DFT results

- InSc in I41/amd: r2SCAN density 5.76 g/cc, E_coh per atom 3.65 eV atom⁻¹, DOS at the Fermi level 0.944 per eV per atom
- CRu3Zr in Pm-3m: r2SCAN density 9.99 g/cc, energy relative to the most stable decomposition products 30 meV per atom, E_coh per atom 6.81 eV atom⁻¹, DOS at the Fermi level 0.27 per eV per atom
- Rb2Mo(O2)4 in P21/c: r2SCAN+rVV10 density 3.86 g/cc, energy relative to the most stable decomposition products 262 meV per atom, E_coh per atom 3.99 eV atom⁻¹
- BaCdSb2 in Pnma: r2SCAN+rVV10 density 6.36 g/cc, energy relative to the most stable decomposition products -10 meV per atom, E_coh per atom 3.05 eV atom⁻¹, DOS at the Fermi level 0.03 per eV per atom [expt.: BaCdSb2 (SrZnBi2 type, I4/mmm): density 6.56 g/cm³ (single crystal, X-ray density, X-ray diffraction)]